* LiBaSbICl5 [P1, triclinic]: GGA-PBEsol cell volume per atom 30.0 A^3/atom
* TaNbSbO7F [Amm2]: TPSS (remark: doubtful: it includes the strain energy of another functional's geometry) formation energy -2.39 eV/atom
* MnFeZrGe2 [I-4m2, tetragonal], under biaxial strain of +2% in the (110) plane: CHGNet 0.3.0 (machine-learned potential) E_strained − E_unstrained 5.920 meV atom⁻¹, ⟨σ∥⟩ (tension positive) 2.949 GPa
* Ga5NAs3Sb [R3m, rhombohedral]: PET-OMat-S (machine-learned potential) lowest ω_opt(Γ) (< 0 if imaginary) 36.52 cm-1